1. Be2SiC2 (P63mc): hybrid DFT (HSE06) calculated lowest direct bandgap 2.84 eV